Cd3SeTe2 (space group No. 156), (11-20) facet, 8.9 Å film / GGA-PBE / electron affinity: 3.70 eV
ordered InTe0.5Se0.5 (space group No. 160), 2D slab, 3 layers / r²SCAN+D3(BJ) (remark: doubtful) / electron affinity: 4.11 eV
C (space group Fd-3m), (110) surface, 8.8 Å film, hydrogen-capped / vdW-DF2 / electron affinity: 0.84 eV
3R-tungsten disulfide (space group No. 160), 2D slab, 4 layers / LDA+SOC (remark: doubtful) / electron affinity: 4.32 eV
potassium fluorotitanate (space group No. 164), (10-10) facet, 5.0 Å film / GGA-PBE / electron affinity: 2.41 eV
diamond cubic silicon (space group No. 227), (001) facet, 9.5 Å film, hydrogen-capped / HSE06@PBE / electron affinity: 3.51 eV
Mg4ZnO5 (space group C2/m), (100) surface, 4.3 Å film / GGA-PBEsol / electron affinity: 3.83 eV
silicon disulfide (space group No. 14), 2D slab, 3 layers / HSE / electron affinity: 2.99 eV
β-Si3N4 (space group P63/m), (0001) surface, 7.3 Å film / LDA / electron affinity: 4.20 eV; vs experimental value: Si3N4 (amorphous): electron affinity 2 eV
AsIn3P2 (space group No. 156), (11-20) facet, 6.3 Å film / GGA-PBE / electron affinity: 4.50 eV
PtSeTe (space group No. 156), (11-20) facet, 3.9 Å film / GGA-PBE / electron affinity: 3.88 eV
orthorhombic Cu2GeSe3 (space group Imm2), (100) surface, 4.0 Å film / GGA-PBE / electron affinity: 3.80 eV
Al5PAs3Sb (space group Cm), (010) surface, 4.1 Å film / r²SCAN / electron affinity: 3.62 eV
ordered Cd0.5Zn0.5Te (space group No. 156), (11-20) facet, 6.6 Å film / PBE0@PBE / electron affinity: 2.94 eV
In2SeS (space group P63mc), sheet, 1 layer / LDA (remark: doubtful) / electron affinity: 5.04 eV
magnesium oxide, (110) slab, about 7 Å thick / TPSS / electron affinity: 2.43 eV
baddeleyite (zirconium dioxide), (010) facet, 7.9 Å film / LDA / electron affinity: 1.88 eV; vs experimental value: ZrO2 (phase not stated): electron affinity 2.07 eV
GaPO4 (space group I-4), (100) surface, 9.9 Å film / GGA-PBEsol / electron affinity: 5.27 eV
Br2N2NbSc (space group No. 25), 2D slab, 2 layers / HSE (remark: doubtful) / electron affinity: 6.91 eV
Ge3Si2Sn (space group No. 44), (010) facet, 18.2 Å film, hydrogen-capped / GGA-PBEsol / electron affinity: 3.70 eV
GeSiTi (space group No. 44), (010) facet, 3.5 Å film / LDA / electron affinity: 4.97 eV
tin silicide SnSi5 (space group No. 44), (010) facet, 17.8 Å film, hydrogen-capped / GGA-PBEsol / electron affinity: 3.84 eV
magnesium cadmium zinc sulfide MgCdZn2S4 (space group No. 156), (11-20) facet, 7.8 Å film / r²SCAN / electron affinity: 3.42 eV
ordered Mg0.75Zn0.25O (space group No. 156), (11-20) facet, 4.8 Å film / LDA / electron affinity: 3.29 eV